Calculated properties

When the SnRh₂Y (100) surface (space group No. 139) (t_film = 6.7 Å) is calculated with HSE06, the work function is 3.6 eV.